compound, system, theory, remark, smallest-magnitude principal value of the ²⁷Al hyperfine tensor [MHz], intermediate-magnitude principal component of A(²⁷Al) [MHz], largest-magnitude principal component of A(²⁷Al) [MHz]
AlN, "complex of an Al vacancy and Ga incorporated on the Al sublattice, charge -1, spin 1, about C1 symmetry, nucleus: Al with 4 N at 1.87 to 1.89 Å, 1.87 Å from the atom with the most spin", HSE06, the isotropic part lacks core polarization, -12.9, -14.5, -14.8
sapphire (Al2O3), "complex of Zn incorporated on the Al sublattice and Ga incorporated on the Al sublattice, charge +1, spin 1, about C1 symmetry, nucleus: Al with 6 O at 1.83 to 1.99 Å, 1.89 Å from the atom with the most spin", HSE06, "HSE06, which gave the structure, may spread the hole too far; the isotropic part lacks core polarization", -10.4, -12.0, -12.3